Simulation summary

[rev-vdW-DF2] La₃Ru₂Sn₇ (#10), Sn-site Sb (Sb_Sn) (site 3 of 4), substituted fraction x = 1/14 (remark: doubtful: it includes the strain energy of another functional's geometry): substitution energy = -0.23 eV
[r2SCAN+D3(BJ)] YRu₄Sn₆ (#121), Sn-site Si (Si_Sn) (site 1 of 2), substituted fraction x = 1/18: substitution energy = -0.19 eV
[PBEsol] Mo₅Si₃ (#15), Si-site Li (Li_Si) (next to 8 Mo and 2 Si), substituted fraction x = 1/12: substitution energy = 1.81 eV
[optB88-vdW] NbPd₂ (#71), Nb-site In (In_Nb), substituted fraction x = 1/9 (remark: doubtful: it includes the strain energy of another functional's geometry): substitution energy = 0.71 eV
[r2SCAN+SOC] SrCaGaSi (#38), Ca-site La (La_Ca), substituted fraction x = 1/7 (remark: doubtful: it includes the strain energy of another functional's geometry): substitution energy = -0.29 eV
[AM05] Li₂Tl (#63), Tl-site In (In_Tl), substituted fraction x = 1/12 (remark: doubtful: it includes the strain energy of another functional's geometry): substitution energy = -0.13 eV
[rev-vdW-DF2] AlN, N-site Br (Br_N), substituted fraction x = 1/36 (remark: doubtful: it includes the strain energy of another functional's geometry): substitution energy = 9.02 eV
[r2SCAN+SOC] Mg4Rh2AuCu (R-3m), Sn substituting for Mg (14-fold site), 1 in 16 (remark: doubtful: it includes the strain energy of another functional's geometry): substitution energy = -0.07 eV